First-principles data

compound & symmetry & system & experiment & functional & remark & result \\
\hline
amorphous HfO$_{2}$ with 6.7×10¹⁴ OH/cm² & - & reaction O-[C3H9Si]* + Hf(NMe2)4 → O-Hf(NMe2)3* + [C3H9Si]NMe2 (Hf(NMe2)4 = tetrakis(dimethylamido)hafnium) at a full inhibitor layer of (diethylamino)trimethylsilane (bound by SiMe3(NEt2) + H* → SiC3H9* + C4H11N; 2.5 per nm²), surface cell area 1.19 nm², p = 10 Pa & - & transition-state theory on ωB97M-V//r2SCAN+rVV10 & not checked against measurements; an unconfirmed saddle; one patch of a glass that a learned potential made; other bonds change too; with estimated vibrations & log10 of the net rate per site in s⁻¹, ignoring competing reactions (150 °C) -17.5; log10 of the net rate per site in s⁻¹, ignoring competing reactions (250 °C) -15.6; log10 of the net rate per site in s⁻¹, ignoring competing reactions (350 °C) -14.3 \\
reaction Co(tmeda)Cl2* + SiCl3* → Co(tmeda)Cl* + SiCl4* on Si-terminated CoSi2(111) & - & tmeda: tetramethylethylenediamine & - & optB88-vdW//rev-vdW-DF2 & this method puts whole depositions too far uphill & reaction energy (each species adsorbed separately) 0.00 eV \\
a-InGaZnO$_{4}$ model prepared by cooling at 270 K/ps & - & O atom (bonded to 1 In, 1 Ga and 1 Zn; to 1 In, 2 Ga and 1 Zn without the defect; 2.38 Å from the defect) at an O vacancy (charge +2; the missing O was bonded to 1 In, 1 Ga and 2 Zn; nearest metals Zn at 1.6 Å, In at 2.3 Å, Zn at 2.3 Å, Ga at 2.7 Å and In at 3.4 Å) & - & LAK on r2SCAN geometries & such values missed their lab check; a learned potential made the glass & quadrupole coupling C_Q of ¹⁷O 4.63 MHz \\
GaN(0001) with 0.75 ML OH and 0.25 ML H$_{2}$O together capping every top Ga atom & - & surface N atom (bonded to 4 Ga; 2.5 Å below the surface's top heavy atom; one of 12 alike) & - & HSE06 ΔSCF on r2SCAN+rVV10 geometries & its lab check passed, but had no case like this; the slab has an unscreened polarization field; the surface is metastable, as it has a lower form & core-level N 1s binding energy (from the vacuum level, calibrated to one measured line) 402.39 eV \\
amorphous SiO$_{2}$ with 4.1×10¹⁴ OH/cm² & - & MoOCl4 adsorbed on a full inhibitor layer of acetic acid (bound by AcOH + OH* → C2H3O2* + H2O; 3.4 per nm²), less one molecule per cell,, surface cell area 1.45 nm², p = 10 Pa & - & transition-state theory on HSE06-D3(BJ)//r2SCAN+rVV10 & not checked against measurements; one patch of a glass that a learned potential made; the slab has a lower form; with estimated vibrations & log10 of the equilibrium fractional coverage by the intact molecule, ignoring reactions (400 °C) -6.1 \\
SiH3Cl adsorbed on β-Si3N4(0001) with 6.0 NH2 and 6.0 NH per nm² & - & coverage 0.67 per nm², intact & - & r2SCAN+rVV10 & - & net Bader charge on the adsorbate -0.06 e; vacuum level shift on adsorption 0.47 eV \\
Au$_{2}$HfAl & Fm$\bar{3}$m & - & a = 6.55 Å (Cu2AlMn type, from two-phase alloy of this nominal composition, X-ray powder diffraction) & RPBE & the lattice has imaginary phonons at 295 K in one or more functionals & lattice constant a 6.669 Å \\
the third transition state in the aqueous cleavage of the Si-N bond of Si(NH2)3-NHSiH3 (a cluster model of silicon nitride) by H3PO4 with H3O⁺ & - & 3 further explicit waters, etchant at 1 mol/L, its parts already together, associative path; at this point: Si-O forms & - & B3LYP-D4/C-PCM & - & Si-N distance (bond to the leaving group) 1.706 Å; magnitude of the imaginary frequency 61 cm-1; Si-O distance (forming bond) 2.970 Å; angle between the forming bond and the bond to the leaving group 179 degrees \\
InAs & - & Mg$_{In}$, defect charge -1, carrier-phonon scattering not included & - & r2SCAN + T-matrix and Boltzmann transport & this method missed its lab check on dopants that give free carriers; the defect's scattering is probably a little low; the change in the bonds probably reaches beyond the atoms calculated; the host's gap nearly or wholly closes in this functional & lattice thermal conductivity at 300 K (1e17 defects/cm³) 24.2 W/(m K); lattice thermal conductivity at 300 K (1e18 defects/cm³) 24.1 W/(m K); lattice thermal conductivity at 300 K (1e19 defects/cm³) 23.0 W/(m K); lattice thermal conductivity at 300 K (1e20 defects/cm³) 17.6 W/(m K); lattice thermal conductivity at 300 K (1e21 defects/cm³) 8.35 W/(m K) \\
the gas-phase dissociative electron attachment e⁻ + PtBr2(CO)2 → PtBr(CO)2⁻ + Br & - & - & - & PBE0-D3(BJ)//ωB97X-D3(BJ) & not checked against measurements & thermochemical threshold energy at 0 K -0.29 eV \\
second transition state in the aqueous oxidation of the Ge-Si bond of Ge(SiH3)(OH)2-SiH3 (a cluster model of SiGe) by H2O2 with HF & - & 3 further explicit waters, etchant at 1 mol/L, its parts already together, multistep oxidation; at this point: Si-F forms and Ge-F breaks & - & B3LYP-D4/C-PCM & - & Ge-Si distance (bond to the leaving group) 2.382 Å; magnitude of the imaginary frequency 91 cm-1 \\
Si & - & C$_{i}$–Ga$_{Si}$ pair, charge 0, spin 1/2, about C2v symmetry, nucleus: Si with 4 Si at 2.35 to 2.36 Å, 8.95 Å from the atom with the most spin, mean of 4 alike & - & DD-PBE0 on HSE06 geometries & - & net spin on the atom (in its Voronoi cell) 0.003 electrons \\